transition-state theory with Eckart tunneling on ωB97M-V//ωB97X-D3(BJ) gives the gas-phase ligand exchange SnCl2 + Si2H6 → SnHCl + SiH3SiH2Cl (remark: not checked against measurements) a log10 of the reaction probability per collision (100 °C, high-pressure limit) of -15.7, a log10 of the reaction probability per collision (200 °C, high-pressure limit) of -13.5, a log10 of the reaction probability per collision (300 °C, high-pressure limit) of -12.0 and a log10 of the reaction probability per collision (400 °C, high-pressure limit) of -11.0.

transition-state theory with Eckart tunneling on ωB97M-V//ωB97X-D3(BJ) predicts that the gas-phase reaction RuO4 + Si(OH)(NH2)3 → RuO3(OSi(NH2)3)(OH) (second reactant: a molecular model of a silanol on nitride; surface modeled: silicon nitride) (remark: not checked against measurements) has a log10 of the reaction probability per collision (100 °C, high-pressure limit) of -21.8, a log10 of the reaction probability per collision (200 °C, high-pressure limit) of -18.4, a log10 of the reaction probability per collision (300 °C, high-pressure limit) of -16.2 and a log10 of the reaction probability per collision (400 °C, high-pressure limit) of -14.7.

transition-state theory on optB88-vdW//r2SCAN+rVV10 predicts that the reaction O-H* + Hf(NMe2)4 → O-Hf(NMe2)3* + HNMe2 (with further changes of bonds; Hf(NMe2)4 = tetrakis(dimethylamido)hafnium) on amorphous Si2N2O with 1.7 NH2, 3.4 OH and 3.4 NH per nm² (1.18 nm² cell, gas at 10 Pa) (remark: r2SCAN+rVV10 missed its lab check on sticking probabilities; its edge-sharing tetrahedra may be unusually reactive; one patch of a glass that a learned potential made; the slab has a lower form; with estimated vibrations) has a log10 of the reaction probability per collision (250 °C) of -0.9.

transition-state theory with Eckart tunneling on ωB97M-V//ωB97X-D3(BJ) predicts that the gas-phase ligand exchange Ru(dmpd)2 + AlH3 → RuH(dmpd) + AlH2(dmpd) (dmpd: 2,4-dimethylpentadienyl) (remark: not checked against measurements; in ωB97M-V at 300 °C it's limited by the products' separation, so only an upper bound; one step's saddle wasn't found in DFT) has a log10 of the reaction probability per collision (100 °C, high-pressure limit) of -20.8, a log10 of the reaction probability per collision (200 °C, high-pressure limit) of -15.7, a log10 of the reaction probability per collision (300 °C, high-pressure limit) of -12.3 and a log10 of the reaction probability per collision (400 °C, high-pressure limit) of -9.9.

transition-state theory on optB88-vdW//r2SCAN+rVV10 predicts that the reaction [C2H3O2]* + Mo(C6H6)2 → [C2H3O2]Mo(C6H6)* + C6H6 at a full inhibitor layer of acetic acid (bound by AcOH + OH* → C2H3O2* + H2O; 3.4 per nm²), less one molecule per cell, on amorphous SiO2 with 4.1 OH/nm² (1.45 nm² cell, gas at 10 Pa) (remark: not checked against measurements; a structure isn't fully relaxed; from a constrained structure, not a true saddle; one patch of a glass that a learned potential made; the slab has a lower form; with estimated vibrations) has a log10 of the reaction probability per collision (250 °C) of -12.6.

transition-state theory on HSE06-D3(BJ)//r2SCAN+rVV10 gives the reaction [C6H6N]* + MoCl5 → Cl* + [C6H6N]MoCl4 at a full inhibitor layer of aniline (bound by aniline + OH* → C6H6N* + H2O; 3.9 per nm²), less one molecule per cell, on amorphous Ta2O5 with 4.7 OH per nm² (1.27 nm² cell, gas at 10 Pa) (remark: not checked against measurements; an unconfirmed saddle; one patch of a glass that a learned potential made; the slab has a lower form; with estimated vibrations) a log10 of the reaction probability per collision (400 °C) of -0.1.

transition-state theory on r2SCAN+rVV10 gives the reaction [C5H4N]* + Ru(PhEt)(Et-chd) → [C5H4N]Ru(PhEt)* + Et-chd (Ru(PhEt)(Et-chd) = (1-ethyl-1,4-cyclohexadiene)(ethylbenzene)ruthenium) at a full inhibitor layer of pyridine (bound by pyridine → C5H4N* + ½ H2; 4.5 per nm²) on clean TiN (100) facet (1.78 nm² cell, gas at 10 Pa) (remark: not checked against measurements; from a constrained structure, not a true saddle; with estimated vibrations) a log10 of the reaction probability per collision (250 °C) of -59.1.

transition-state theory on rev-vdW-DF2//r2SCAN+rVV10 predicts that the reaction Mo(PhEt)2 → C16H19Mo* + H* (by C-H scission; Mo(PhEt)2 = bis(ethylbenzene)molybdenum) at a full inhibitor layer of butanethiol (bound by BuSH → C4H9* + S* + ½ H2; 2.7 per nm²), less one molecule per cell, on bare (110) face of tungsten (1.48 nm² cell, gas at 10 Pa) (remark: not checked against measurements; a structure isn't fully relaxed; with estimated vibrations) has a log10 of the reaction probability per collision (250 °C) of 0.0.

transition-state theory on r2SCAN+rVV10 predicts that the reaction EtSH → C2H5S* + H* (EtSH = ethanethiol) on bare (110) face of molybdenum (1.12 nm² cell, gas at 10 Pa) (remark: this method missed its lab check on sticking probabilities; an upper limit; no saddle was found) has a log10 of the reaction probability per collision (250 °C) of 0.0.

transition-state theory with Eckart tunneling on ωB97M-V//ωB97X-D3(BJ) gives the gas-phase oxidative addition Rh(CH2CHCH2)(CO) + CH3CH2I → Rh(CH2CHCH2)(C2H5)I(CO) (remark: this method missed its lab check on rates; overstated, as the saddle lies below the reactants; may be far slower at low pressure; backside and radical paths weren't searched) a log10 of the reaction probability per collision (100 °C, high-pressure limit) of -2.6, a log10 of the reaction probability per collision (200 °C, high-pressure limit) of -3.4, a log10 of the reaction probability per collision (300 °C, high-pressure limit) of -3.9 and a log10 of the reaction probability per collision (400 °C, high-pressure limit) of -4.2.

transition-state theory with Eckart tunneling on ωB97M-V//ωB97X-D3(BJ) gives the gas-phase protolysis InCl3 + HI → InCl2I + HCl (remark: this method missed its lab check on rates; overstated, as the saddle lies below the reactants) a log10 of the reaction probability per collision (100 °C, high-pressure limit) of -2.5, a log10 of the reaction probability per collision (200 °C, high-pressure limit) of -2.8, a log10 of the reaction probability per collision (300 °C, high-pressure limit) of -2.9 and a log10 of the reaction probability per collision (400 °C, high-pressure limit) of -3.0.

transition-state theory on r2SCAN+rVV10 gives the reaction HfCp(NMe2)3 → C11H22HfN3* + H* (by C-H scission; HfCp(NMe2)3 = (cyclopentadienyl)tris(dimethylamido)hafnium) at a full inhibitor layer of CF3COOH (bound by CF3COOH → C2O2F3* + ½ H2; 6.3 per nm²) on bare (0001) face of ruthenium (1.57 nm² cell, gas at 10 Pa) (remark: not checked against measurements; from a constrained structure, not a true saddle; the inhibitors move aside, over an unknown barrier; with estimated vibrations) a log10 of the reaction probability per collision (250 °C) of -48.1.

transition-state theory with Eckart tunneling on ωB97M-V//ωB97X-D3(BJ) gives the gas-phase ligand exchange Pt(CH3)3Cp + AlH3 → PtH(CH3)3 + AlH2Cp (remark: not checked against measurements; one step's saddle wasn't found in DFT; the pair may be trapped as a complex) a log10 of the reaction probability per collision (100 °C, high-pressure limit) of -10.5, a log10 of the reaction probability per collision (200 °C, high-pressure limit) of -7.9, a log10 of the reaction probability per collision (300 °C, high-pressure limit) of -6.6 and a log10 of the reaction probability per collision (400 °C, high-pressure limit) of -6.2.

transition-state theory with Eckart tunneling on ωB97M-V//ωB97X-D3(BJ) gives the gas-phase ligand exchange Ni(acac)2 + BH3 → NiH(acac) + BH2OC(CH3)(CHC(CH3)(O)) (acac: acetylacetonate) (remark: not checked against measurements; a ground state's spin is unsure) a log10 of the reaction probability per collision (100 °C, high-pressure limit) of -8.9, a log10 of the reaction probability per collision (200 °C, high-pressure limit) of -8.0, a log10 of the reaction probability per collision (300 °C, high-pressure limit) of -7.4 and a log10 of the reaction probability per collision (400 °C, high-pressure limit) of -7.0.

transition-state theory with Eckart tunneling on ωB97M-V//ωB97X-D3(BJ) predicts that the gas-phase ligand exchange MoCl4 + Zn(C2H5)2 → Mo(C2H5)Cl3 + Zn(C2H5)Cl (remark: not checked against measurements; a lower saddle may exist; overstated, as the saddle lies below the reactants) has a log10 of the reaction probability per collision (100 °C, high-pressure limit) of -5.0, a log10 of the reaction probability per collision (200 °C, high-pressure limit) of -5.2, a log10 of the reaction probability per collision (300 °C, high-pressure limit) of -5.3 and a log10 of the reaction probability per collision (400 °C, high-pressure limit) of -5.4.

transition-state theory on HSE06-D3(BJ)//r2SCAN+rVV10 gives the reaction O-H* + Hf(OiPr)4 → O-Hf(OiPr)3* + iPrOH (Hf(OiPr)4 = tetraisopropoxohafnium) on amorphous WO3 with 4.1 OH per nm² (a model of tungsten's native oxide) (1.46 nm² cell, gas at 10 Pa) (remark: r2SCAN+rVV10 missed its lab check on sticking probabilities; an upper limit; no saddle was found; one patch of a glass that a learned potential made) a log10 of the reaction probability per collision (250 °C) of 0.0.

transition-state theory on r2SCAN+rVV10 gives the reaction O-H* + MoOF4 → O-MoOF3* + HF on beta-Si3N4 (0001) with 6.0 OH and 6.0 NH groups per nm² (1.50 nm² cell, gas at 10 Pa) (remark: this method missed its lab check on sticking probabilities; from a constrained structure, not a true saddle; the slab has a lower form; with estimated vibrations) a log10 of the reaction probability per collision (250 °C) of -4.8.

transition-state theory with Eckart tunneling on ωB97M-V//ωB97X-D3(BJ) (ωB97X-V for some structures) gives the gas-phase oxidative addition MoCp(CO)(NO) + H2O → MoHCp(OH)(CO)(NO) (remark: this method missed its lab check on rates; may be far slower at low pressure) a log10 of the reaction probability per collision (100 °C, high-pressure limit) of -6.1, a log10 of the reaction probability per collision (200 °C, high-pressure limit) of -5.9, a log10 of the reaction probability per collision (300 °C, high-pressure limit) of -5.6 and a log10 of the reaction probability per collision (400 °C, high-pressure limit) of -5.4.

transition-state theory with Eckart tunneling on ωB97M-V//ωB97X-D3(BJ) predicts that the gas-phase ligand-exchange reaction Al(CH3)2Cl + SiH2Cl2 → Al(CH3)Cl2 + SiH2ClCH3 (remark: not checked against measurements) has a log10 of the reaction probability per collision (100 °C, high-pressure limit) of -16.8, a log10 of the reaction probability per collision (200 °C, high-pressure limit) of -14.5, a log10 of the reaction probability per collision (300 °C, high-pressure limit) of -13.0 and a log10 of the reaction probability per collision (400 °C, high-pressure limit) of -12.0.

transition-state theory with Eckart tunneling on ωB97M-V//ωB97X-D3(BJ) predicts that the gas-phase ligand exchange WBr5 + Si2H6 → WHBr4 + SiH3SiH2Br (remark: not checked against measurements; strong spin-orbit coupling is left out) has a log10 of the reaction probability per collision (100 °C, high-pressure limit) of -12.0, a log10 of the reaction probability per collision (200 °C, high-pressure limit) of -10.7, a log10 of the reaction probability per collision (300 °C, high-pressure limit) of -9.9 and a log10 of the reaction probability per collision (400 °C, high-pressure limit) of -9.2.

transition-state theory with Eckart tunneling on ωB97M-V//ωB97X-D3(BJ) gives the gas-phase reaction Zr(N(CH3)2)4 + HOSiH2OSiH2OH → Zr(OSiH2OSiH2OH)(N(CH3)2)3 + HN(CH3)2 (path: proton relay through the neighboring OH; second reactant: a molecular model of a pair of neighbouring silanols; surface modeled: silica) (remark: not checked against measurements; the direct proton transfer may be lower; overstated, as the saddle lies below the reactants) a log10 of the reaction probability per collision (100 °C, high-pressure limit) of -0.1, a log10 of the reaction probability per collision (200 °C, high-pressure limit) of -1.2, a log10 of the reaction probability per collision (300 °C, high-pressure limit) of -2.3 and a log10 of the reaction probability per collision (400 °C, high-pressure limit) of -3.2.

transition-state theory with Eckart tunneling on ωB97M-V//ωB97X-D3(BJ) predicts that the gas-phase protolysis Si(CH3)3(N(CH3)2) + HI → SiI(CH3)3 + HN(CH3)2 (remark: this method missed its lab check on rates; overstated, as the saddle lies below the reactants) has a log10 of the reaction probability per collision (100 °C, high-pressure limit) of -7.3, a log10 of the reaction probability per collision (200 °C, high-pressure limit) of -6.8, a log10 of the reaction probability per collision (300 °C, high-pressure limit) of -6.5 and a log10 of the reaction probability per collision (400 °C, high-pressure limit) of -6.3.

transition-state theory with Eckart tunneling on ωB97M-V//ωB97X-D3(BJ) predicts that the gas-phase ligand-exchange reaction Al(CH3)2Cl + Si2H6 → AlH(CH3)2 + SiH3SiH2Cl (remark: not checked against measurements) has a log10 of the reaction probability per collision (100 °C, high-pressure limit) of -16.6, a log10 of the reaction probability per collision (200 °C, high-pressure limit) of -14.2, a log10 of the reaction probability per collision (300 °C, high-pressure limit) of -12.6 and a log10 of the reaction probability per collision (400 °C, high-pressure limit) of -11.5.

transition-state theory with Eckart tunneling on ωB97M-V//ωB97X-D3(BJ) gives the gas-phase ligand-exchange reaction Ni(CH2CHCH2)2 + SiH2Cl2 → Ni(CH2CHCH2)Cl + SiH2ClCH2CHCH2 (remark: not checked against measurements) a log10 of the reaction probability per collision (100 °C, high-pressure limit) of -16.4, a log10 of the reaction probability per collision (200 °C, high-pressure limit) of -14.2, a log10 of the reaction probability per collision (300 °C, high-pressure limit) of -12.7 and a log10 of the reaction probability per collision (400 °C, high-pressure limit) of -11.7.

transition-state theory with Eckart tunneling on ωB97M-V//ωB97X-D3(BJ) gives WF6 + CH3CH(CH3)OH → W(CH3CH(CH3)O)F5 + HF (protonolysis, gas phase) (remark: this method missed its lab check on rates) a log10 of the reaction probability per collision (100 °C, high-pressure limit) of -12.5, a log10 of the reaction probability per collision (200 °C, high-pressure limit) of -11.1, a log10 of the reaction probability per collision (300 °C, high-pressure limit) of -10.2 and a log10 of the reaction probability per collision (400 °C, high-pressure limit) of -9.5.

transition-state theory with Eckart tunneling on ωB97M-V//ωB97X-D3(BJ) gives the gas-phase silylation GeH4 + SiH4 → GeH3SiH3 + H2 (remark: not checked against measurements) a log10 of the reaction probability per collision (100 °C, high-pressure limit) of -42.4, a log10 of the reaction probability per collision (200 °C, high-pressure limit) of -34.2, a log10 of the reaction probability per collision (300 °C, high-pressure limit) of -28.6 and a log10 of the reaction probability per collision (400 °C, high-pressure limit) of -24.6.

transition-state theory on HSE06-D3(BJ)//r2SCAN+rVV10 gives the reaction O-H* + MoCl5 → O-MoCl4* + HCl at a full inhibitor layer of pyrrole (bound by pyrrole + OH* → C4H4N* + H2O; 2.7 per nm²), less one molecule per cell, on amorphous Al2O3 with 7.2 OH/nm² (1.11 nm² cell, gas at 10 Pa) (remark: not checked against measurements; an unconfirmed saddle; one patch of a glass that a learned potential made; the slab has a lower form; with estimated vibrations) a log10 of the reaction probability per collision (400 °C) of 0.0.

transition-state theory with Eckart tunneling on ωB97M-V//ωB97X-D3(BJ) predicts that the gas-phase silylation SiH2Cl2 + SiH2Cl2 → SiH2ClSiHCl2 + HCl (remark: not checked against measurements) has a log10 of the reaction probability per collision (100 °C, high-pressure limit) of -39.4, a log10 of the reaction probability per collision (200 °C, high-pressure limit) of -32.1, a log10 of the reaction probability per collision (300 °C, high-pressure limit) of -27.2 and a log10 of the reaction probability per collision (400 °C, high-pressure limit) of -23.8.

transition-state theory with Eckart tunneling on ωB97M-V//ωB97X-D3(BJ) gives the formation of PtHCl2I(CO)2 from PtCl2(CO)2 and HI by gas-phase oxidative addition (remark: this method missed its lab check on rates; may be far slower at low pressure) a log10 of the reaction probability per collision (100 °C, high-pressure limit) of -19.4, a log10 of the reaction probability per collision (200 °C, high-pressure limit) of -16.1, a log10 of the reaction probability per collision (300 °C, high-pressure limit) of -13.9 and a log10 of the reaction probability per collision (400 °C, high-pressure limit) of -12.4.

transition-state theory with Eckart tunneling on ωB97M-V//ωB97X-D3(BJ) gives the gas-phase abstraction Pt(MeCp)(CH3)3 + NH2 → Pt(MeCp)(CH2)(CH3)2 + NH3 (remark: not checked against measurements) a log10 of the reaction probability per collision (100 °C, high-pressure limit) of -7.3, a log10 of the reaction probability per collision (200 °C, high-pressure limit) of -6.9, a log10 of the reaction probability per collision (300 °C, high-pressure limit) of -6.5 and a log10 of the reaction probability per collision (400 °C, high-pressure limit) of -6.2.

transition-state theory with Eckart tunneling on ωB97M-V//ωB97X-D3(BJ) gives the gas-phase ligand-exchange reaction TiCl4 + Si2H6 → TiHCl3 + SiH3SiH2Cl (remark: not checked against measurements) a log10 of the reaction probability per collision (100 °C, high-pressure limit) of -20.9, a log10 of the reaction probability per collision (200 °C, high-pressure limit) of -17.4, a log10 of the reaction probability per collision (300 °C, high-pressure limit) of -15.1 and a log10 of the reaction probability per collision (400 °C, high-pressure limit) of -13.4.

transition-state theory with Eckart tunneling on ωB97M-V//ωB97X-D3(BJ) predicts that the gas-phase abstraction Ga(C2H5)3 + H → Ga(CH3CH)(C2H5)2 + H2 has a log10 of the reaction probability per collision (100 °C, high-pressure limit) of -4.4, a log10 of the reaction probability per collision (200 °C, high-pressure limit) of -3.9, a log10 of the reaction probability per collision (300 °C, high-pressure limit) of -3.5 and a log10 of the reaction probability per collision (400 °C, high-pressure limit) of -3.2.